First-principles data

Pb2MnSiO6 [#146] by r2SCAN+U -> largest atomic moment 2.59 μB, magnetisation 0.00 T, lead of parallel spins over the best other order -1 meV per magnetic atom
Li2Fe4O7 [#1] by r2SCAN+U -> largest atomic moment 3.94 μB, magnetisation 0.00 T, lead of parallel spins over the best other order -125 meV per magnetic atom
beta-titanium trichloride by r2SCAN+rVV10 -> largest atomic moment 0.55 μB, magnetisation 0.00 T, lead of parallel spins over the best other order -65 meV per magnetic atom
LiPdRhF6 [R3] by DFT-PBE -> largest atomic moment 1.22 μB, magnetisation 0.20 T, lead of parallel spins over the best other order 9 meV per magnetic atom
TiMnAl [#74] by DFT-r2SCAN -> largest atomic moment 3.09 μB, magnetisation 0.42 T, size of the spin polarisation at Fermi level 29 %
CsCrBr3 (cesium chromium tribromide) [#194] by DFT-PBE -> largest atomic moment 3.51 μB, magnetisation 0.00 T, lead of parallel spins over the best other order -9 meV per magnetic atom
MnCuSeAt [#156] by r2SCAN+rVV10 -> largest atomic moment 4.20 μB, magnetisation 0.00 T, lead of parallel spins over the best other order -91 meV per magnetic atom
ScFeGa5 [#123] by DFT-r2SCAN -> largest atomic moment 1.98 μB, magnetisation 0.00 T, size of the spin polarisation at Fermi level 0.0 %, lead of parallel spins over the best other order -202.4 meV per magnetic atom
Ta2Fe [#140] by DFT-r2SCAN -> largest atomic moment 1.72 μB, magnetisation 0.00 T, size of the spin polarisation at Fermi level 0.0 %, lead of parallel spins over the best other order -29 meV per magnetic atom
Li3CrO4 (lithium chromate(V)) [#31] by DFT-r2SCAN -> largest atomic moment 0.76 μB
TiVPd2Ga2 [#194] by DFT-r2SCAN -> largest atomic moment 2.14 μB, magnetisation 0.00 T, size of the spin polarisation at Fermi level 0.0 %, lead of parallel spins over the best other order -11 meV per magnetic atom
TiNbMo [#164] by DFT-r2SCAN -> largest atomic moment 0.51 μB, magnetisation 0.11 T, size of the spin polarisation at Fermi level 5 %, lead of parallel spins over the best other order 1 meV per magnetic atom
Li5CrBr8 [Cmmm] by DFT-r2SCAN (remark: the magnetic order is undecided) -> largest atomic moment 2.87 μB, magnetisation 0.11 T, lead of parallel spins over the best other order 0.0 meV per magnetic atom
CsCo(SO4)2 [#2] by r2SCAN+U -> largest atomic moment 3.05 μB, magnetisation 0.00 T, lead of parallel spins over the best other order -9 meV per magnetic atom
NpRuZn [#74] by DFT-PBE -> largest atomic moment 3.16 μB, magnetisation 0.73 T, size of the spin polarisation at Fermi level 45 %, lead of parallel spins over the best other order 27 meV per magnetic atom
KMnAsO4 [#148] by DFT-r2SCAN -> largest atomic moment 4.16 μB, magnetisation 0.00 T, lead of parallel spins over the best other order -78 meV per magnetic atom